DFT-HSE06 run on ZnTlN3O6 [R3, #146], lattice parameters set to CdTlN3O6 values (remark: doubtful) finished: m_h* (harmonic average over directions) = 1.592 m_0
DFT-PBEsol run on Sr2LaSnO [P4/mmm, #123] finished: elastic stiffness constant C33 = 120.7 GPa, elastic stiffness constant C44 = 38.66 GPa, polycrystalline Poisson's ratio ν (Hill average) = 0.228, speed of sound (longitudinal, polycrystalline) = 4.345 km s⁻¹, polycrystalline shear wave velocity = 2.579 km s⁻¹, Debye temperature from elastic constants = 288.3 K